Simulation summary

When a surface Si atom (bonded to H and 2 Si, and to Ni of the adsorbate; 0.3 Å above the adsorbate-free surface's top heavy atom) beside the adsorbed product of the step Si-H* + NiCp2 → Si-Ni(C5H5)* + CpH on 2×1-reconstructed Si(100) slab with both atoms of every dimer singly H-terminated (surface coverage 0.85 nm⁻²) is calculated with r2SCAN on r2SCAN+rVV10 geometries (remark: the product may have lower forms), the Bader charge of Si (ground state) is 0.83 e and the Bader charge of Si (with the core hole, counting its charge) is -0.42 e.

We ran r²SCAN on the V_{C}–Mg_{Si} center in 4H-SiC (4H polytype, charge 0, on the C site with 4 Si at 1.88 to 1.90 Å and the Si site with 4 C at 1.88 to 1.89 Å, atom: Si with 3 C at 1.85 to 1.86 Å, 2.0 Å from the defect) (remark: the vacancy's electrons may be shared out unevenly) and found that its Bader charge of Si (ground state) is 2.12 e and its change in the Bader charge of Si (from the perfect crystal) is -0.62 e.